DFT results

[PBEsol ΔSCF on r2SCAN+rVV10 geometries] InGaZnO4 (amorphous, bare surface), surface Zn atom (bonded to 3 O, and to O of the adsorbate; 0.7 Å below the adsorbate-free surface's top heavy atom; one of 3 alike) beside reacted Si(OEt)4 (split into C6H15O3Si (on O and Zn) and C2H5O (on Zn)), adsorption density 0.86 nm⁻² (remark: its lab check passed, but had no case like this; one small patch, and a learned potential made the glass; its calibration, in a metal, may not carry over; other products may be lower): core-level Zn 2p3/2 binding energy (from the vacuum level of the adsorbate-free surface, calibrated to one measured line) = 1027.48 eV
[PBEsol ΔSCF on r2SCAN+rVV10 geometries] hydroxylated wurtzite ZnO(0001), with 5.6 bridging OH per nm², surface Zn atom (bonded to 4 O, and to O of the adsorbate; 1.1 Å below the adsorbate-free surface's top heavy atom) beside intact adsorbed MoO2Cl2, coverage 0.92 per nm² (remark: its lab check passed, but had no case like this; the slab has an unscreened polarization field; partly dissociated, with a bond stretched by over 18%; the slab's own field lowers the top's lines by roughly 0.2 eV against the substrate's; its calibration, in a metal, may not carry over; a bond of the surface opens): core-level Zn 2p3/2 binding energy (from the vacuum level of the adsorbate-free surface, calibrated to one measured line) = 1024.13 eV